Simulation summary

chalcopyrite MgGeP2, point defect As_Mg, 1 in 8 by r²SCAN-L (remark: doubtful) → ΔE_sub 3.28 eV
ScAlN2 [P2/m], point defect Va_N (q = 0) (site 3 of 4), 32-atom cell by r²SCAN → mean outward NN displacement Δr around the defect 0.042 Å, maximum change in position of a host atom 0.124 Å
Ba4Sr5Ir [I4/mmm], neutral Ir interstitial, 30-atom cell by r²SCAN → density of states N(E) averaged over approximately EF ± 0.4 eV 1.014 states/eV per atom
Sc2AgGa2 [P4/mbm], (100) face, 13.4 Å film by DFT-LDA → work function φ 3.88 eV
Ta3Si5Ge [C2] by PET-OMat-S (machine-learned potential) → formation energy -0.42 eV per atom
TaPd3, (10-10)-oriented film, about 14 Å thick ({10-10} on the underlying hexagonal axes), with Ni for the outermost Pd by HSE → calculated electronic band gap 0.00 eV
CoTe [P4/nmm], freestanding sheet, 2 layers by r²SCAN → density of states N(E) averaged over approximately EF ± 0.2 eV 0.938 states/eV per atom
B4N3P [Amm2], point defect Va_P (q = 0), 64-atom cell by r²SCAN → mean outward NN displacement Δr around the defect -0.170 Å, maximum change in position of a host atom 0.434 Å
MnAg2Au6Cu2 [C2/m] by GGA-PBEsol → formation energy -0.01 eV per atom
Ru2CoCuAl4 [P4mm], (110) surface, 4.2 Å film by LDA+SOC (remark: doubtful: it includes the strain energy of another functional's geometry) → surface energy σ 2.34 J/m²
SrHOCl [P6_3mc], (11-20) face, 4.1 Å film by r²SCAN+D4 → CBM depth below vacuum 1.52 eV
MgYRh [Pnma], (001) face, 12.7 Å film by HSE → calculated electronic band gap 0.00 eV
Pt2B [P6_3/mmc], (10-11) face, 9.8 Å film by GGA-PBEsol → density of states N(E) averaged over approximately EF ± 0.2 eV 0.347 states/eV per atom
InGa2AlN2P2 [Pm] by r²SCAN → mass per unit volume 4.624 g/cm³, mean NN distance 2.062 Å, unit cell dimension a 6.261 Å, lattice constant b 3.609 Å, c lattice constant 11.98 Å, conventional unit cell angle β 99.88 deg
SrPtIn4 [Cmcm], (110) surface, 13.2 Å film by WC (remark: doubtful: it includes the strain energy of another functional's geometry) → surface energy σ 0.93 J/m²
Mg4CdHg5Te10 [C2] by PET-MAD-S 1.6 (machine-learned potential) → arithmetic mean of the Voigt and Reuss shear moduli 10.68 GPa, Hill-averaged Young's modulus 29.29 GPa, highest phonon frequency at q = 0 for the cell used in the calculation 272.5 cm-1, ΔE_mix vs. I-4m2 Mg2Cd3Te5 and I-4m2 Mg2Hg3Te5 0.322 meV atom⁻¹, Poisson's ratio νH in the Hill approximation 0.371, longitudinal sound speed in the polycrystalline material 2.960 km s⁻¹